compound; symmetry; system; functional; remark; result
tetragonal ordered FeS0.5Se0.5; P4mm; free-standing 2D crystal, layer number N = 1; rev-vdW-DF2; doubtful; work function 4.6 eV
TiTaSi4; Amm2; neutral Si vacancy (site 1 of 4), 30-atom cell, from the pure elements; MACE-MPA-0 (machine-learned potential); -; formation energy 0.7 eV